Computed values

gas-phase reaction TiCl3(NEt2) → TiHCl3 + EtN=CHMe
functional: PBE0-D3(BJ)
absolute value of the TS imaginary frequency: 194 1/cm
d$_{TS}$(C-H), breaking bond: 1.921 Å
d$_{TS}$(Ti-N), breaking bond: 2.182 Å
d$_{TS}$(Ti-H), forming bond: 1.703 Å

wurtzite AlN in P63mc, Re on Al's site
functional: r²SCAN
QTAIM charge of the Re atom with the defect in the -2 charge state: 0.22 e

Co at the Cu Σ11 (332) symmetric tilt GB with [1$\bar{1}$0] tilt axis (fcc), solute on the Cu site 3.6 Å away from the interface plane, boundary area of 1.20 nm² per solute atom
functional: r²SCAN
remark: this method missed its lab check
E$_{seg}$ relative to a substitutional site in bulk Cu (negative if bound): 0.01 eV

the gas-phase dissociation Rh(NH3) → Rh + NH3
functional: CCSD(T)//ωB97X-D3(BJ)
remark: not checked against measurements; spin-contaminated; a ground state's spin is unsure; an atom's spin-orbit lowering may be too small
BDE at 0 K: 0.83 eV

dissociation of cyclo[CH$_{2}$CH$_{2}$CH$_{2}$CH$_{2}$CH$_{2}$CH$_{2}$CH$_{2}$CH$_{2}$]* into cyclo[CH$_{2}$CH$_{2}$CH$_{2}$CH$_{2}$CH$_{2}$CH$_{2}$CH$_{2}$CH]* and H* on the Si-terminated IrSi(011) surface (axes b < a < c)
functional: optB88-vdW//rev-vdW-DF2
remark: the same calculation in rev-vdW-DF2 missed its lab check
barrier height from the adsorbed reactant to the transition state: 1.18 eV
transition-state level on the energy profile, with the gas-phase reactant as zero: 0.41 eV

4H-SiC in P6$_{3}$mc, native carbon interstitial (C$_\text{i}$), 4H polytype, charge 0, spin 1, about Cs symmetry, nucleus: C with 1 C at 1.36 Å and 2 Si at 1.78 Å, part of the defect and with the most spin
functional: r2SCAN on HSE06 geometries
remark: in a test radical the isotropic part was over 25% off the all-electron value
carbon-13 contact hyperfine coupling: 44.9 MHz
anisotropic ¹³C HFC A$_{aniso}$ (A∥ = A$_{iso}$ + 2A_aniso): 27.6 MHz

crystalline ScF$_{3}$ in Pm-3m, etch reaction ScF3(s) + HBr(g) → ScF2Br(g) + HF(g)
functional: HSE06-D3(BJ)//r2SCAN+rVV10
remark: only r2SCAN+rVV10 has a lab check's verdict
overall reaction energy per removed atom: 3.70 eV

prereaction complex for gas-phase formation of Co(CH$_{2}$CHCH$_{2}$)(SiH$_{2}$Cl)Cl(CO)$_{2}$ from Co(CH$_{2}$CHCH$_{2}$)(CO)$_{2}$ and SiH$_{2}$Cl$_{2}$ by oxidative addition (OA), total electron spin 0
functional: PBE0-D3(BJ)//ωB97X-D3(BJ)
remark: not checked against measurements
H$_{rel}$ (298 K, separated reactants as zero): -50.0 kJ mol⁻¹

amorphous HfO2, one Ne atom, at one cell's bottleneck, in a ring of 4 Hf and 4 O atoms, centred 1.37 Å from the nearest atom of the undisturbed glass, closest contact Ne to O 2.12 Å
functional: transition-state theory on r2SCAN+rVV10
remark: not checked against measurements; a learned potential made the glass; bonds of the glass change; uncertain by an order of magnitude or more; a real film may be far more permeable
decimal logarithm of the permeability P (mol m⁻¹ s⁻¹ Pa⁻¹) of that simulation cell in the dilute-gas limit at 25 °C: -77.0
decimal logarithm of the permeability P (mol m⁻¹ s⁻¹ Pa⁻¹) of that simulation cell in the dilute-gas limit at 200 °C: -53.8
decimal logarithm of the permeability P (mol m⁻¹ s⁻¹ Pa⁻¹) of that simulation cell in the dilute-gas limit at 400 °C: -42.0

the reaction WOF4* + BH2* → WOF3* + BH2F* on W(110)
functional: r2SCAN+rVV10//rev-vdW-DF2
remark: this method puts whole depositions too far uphill
reaction energy relative to isolated adsorbed species, without coadsorbate interactions: -0.46 eV

Mo in Im$\bar{3}$m, kink site on a step edge running along [001] on the (110) face, calculated on vicinal (14 7 $\bar{1}$) with 6.6 Å wide terraces and a kink–kink distance of 10.9 Å, no reconstruction
functional: RPBE on rescaled PBEsol geometries
remark: the same calculation in r2SCAN+rVV10 missed its lab check; not converged with the slab's thickness or the k-mesh; negative in at least one functional, perhaps from numerical error or the kinks' interaction
formation energy per kink: -33 meV

rutile phase of TiO$_{2}$, (111) epitaxial film at a biaxial misfit strain of +1%, C2/c phase
functional: LDA
remark: not checked against measurements; its symmetry isn't settled
strain energy E$_{strain}$ relative to the zero-stress cell: 8.3 meV per formula unit
mean biaxial stress (negative if compressive): 4.1 GPa

free-standing α-Al$_{2}$O$_{3}$(10$\bar{1}$0) slab (corundum, R$\bar{3}$c) with 8 cation layers, indexed on a 4.8 × 4.8 × 13.0 Å cell, 2×1 cell, bare, doped with 1 Y for Al per 123 Å² cell, dopants in the outermost cation layer
functional: PBEsol on r2SCAN+rVV10 geometries
remark: the same calculation in r2SCAN+rVV10 missed its lab check
energy of segregation from the film centre (negative if exothermic): -1.866 eV per Y

Cu substituting for Sc at the Σ11 (113)[1-10] symmetric tilt grain boundary in L12 Al3Sc, segregant areal density 0.9 nm^-2
functional: RPBE
remark: not checked against measurements
E$_{seg}$ at the most stable site vs. the same site type in bulk Al$_{3}$Sc (negative if bound): -0.92 eV

gas-phase reaction LaCl2(SMe) → LaCl2 + SMe
functional: PBE0-D3(BJ)
remark: not checked against measurements
enthalpy of bond dissociation at 298 K: 359.8 kJ mol⁻¹
entropy of reaction, ΔS$_{rxn}$ (T = 298 K, P = 1 bar): 149 J/(mol K)

gaseous Ga(MeCp), name: (methylcyclopentadienyl)gallium
functional: B2GP-PLYP-D3(BJ)//ωB97X-D3(BJ)
remark: not checked against measurements
vertical ionization energy: 8.50 eV
adiabatic ionization potential: 7.85 eV

MgO in Fm-3m, Ga on Mg's site, in the growth that favours it most, with chemical potentials relative to the elements of 0 eV for Ga and -2.34 eV for Mg
functional: r2SCAN with HSE06 band edges
remark: not checked against measurements
charge-state +1 formation energy (E$_{F}$ at the VB maximum): -3.16 eV
charge-state -1 formation energy (E$_{F}$ at the VB maximum): 8.22 eV
formation energy (E$_{F}$ = E$_{g}$/2): 0.11 eV

amorphous InGaZnO$_{4}$ with an O vacancy, average of 6 sites, O surrounded by 3 In + 1 Ga
functional: HSE
remark: a learned potential made the glass; probably too shallow; leaves out levels buried in the valence band; some of its traps are shallow in r2SCAN, and may ionise in a larger cell
E$_{d}$ − E$_{C}$ (filled KS defect level), q = 0: -0.99 eV

slab model of the monoclinic HfO$_{2}$ ($\bar{1}$11) surface (P21/c, free-standing, 6 cation layers), bare, doped with 1 Ta for Hf and 1 N for O per 44 Å² cell, dopants in the second cation layer
functional: PBEsol on r2SCAN+rVV10 geometries
remark: the same calculation in r2SCAN+rVV10 missed its lab check
segregation energy from the film's middle (negative if favorable): -0.214 eV per Ta

third transition state in the aqueous cleavage of the Ge-O bond of Ge(OH)F2-OGe(OH)3 (a cluster model of GeO2) by H2O2 (keeping its O-O bond), 3 further explicit waters, etchant at 1 mol/L, associative path; at this point: H transfer
functional: B3LYP-D4/C-PCM
r(Ge–O_leaving): 1.847 Å
imaginary frequency magnitude: 248 1/cm

am-In$_{2}$O$_{3}$, O atom (neighbours In at 2.11 Å (which has 5 O), In at 2.26 Å (5 O), In at 2.26 Å (5 O), In at 2.62 Å (6 O); 2.75 Å from the defect) at an O vacancy (charge 0; the missing O was bonded to 3 In; nearest metals In at 1.5 Å, In at 2.0 Å, In at 2.3 Å, In at 3.4 Å and In at 3.6 Å)
functional: HSE06 on r2SCAN geometries
remark: such values missed their lab check; a learned potential made the glass; it may ionize in a larger cell
C_Q(¹⁷O): -4.10 MHz
EFG asymmetry parameter η: 0.63

amorphous Si$_{36}$N$_{22}$C$_{28}$H$_{54}$ (SiCN:H, [H] = 39 at.%), reaction Si-H + H2S → Si-SH + H2 of one molecule with one Si-H bond, at one 1.49 Å bond picked for a low transition state, with the attacked Si bonded to 1 H, 2 N and 1 C, and the leaving H to 1 Si, before the molecule comes
functional: r2SCAN+rVV10
remark: the glass is a bond-switching model
net Bader charge of the silicon atom under attack: 2.89 e
partial charge (Bader) on the leaving H: -0.69 e

densified a-SiO$_{2}$, one triplet O2 molecule
functional: transition-state theory on PBE0-D3(BJ) on r2SCAN+rVV10 geometries
remark: not checked against measurements; the glass is a bond-switching model; the search can miss sites where the gas takes an electron or reacts; uncertain by an order of magnitude or more; a real film may be far more permeable; in some cells a lower path may be missing
log10 of the permeability coefficient in mol/(m·s·Pa) at infinite dilution and 25 °C, median over 5 simulation cells: -46.2
log10 of the permeability coefficient in mol/(m·s·Pa) at infinite dilution and 200 °C, median over 5 simulation cells: -34.9
log10 of the permeability coefficient in mol/(m·s·Pa) at infinite dilution and 400 °C, median over 5 simulation cells: -29.1
log10 of the permeability coefficient in mol/(m·s·Pa) at infinite dilution and 900 °C, median over 5 simulation cells: -23.1

reaction 16/3 CuAl2(s) + [CuCl]4(g) → 28/3 CuAl(s) + 2/3 [AlCl3]2(g)
functional: rev-vdW-DF2
remark: this method missed its lab check, putting depositions too far uphill
ZPE-uncorrected reaction energy (electronic energies only): -6.86 eV
Gibbs free energy of reaction at 200 °C and 1 bar partial pressure of each gas: -6.21 eV
Gibbs free energy of reaction at 300 °C and 1 bar partial pressure of each gas: -6.08 eV
Gibbs free energy of reaction at 400 °C and 1 bar partial pressure of each gas: -5.94 eV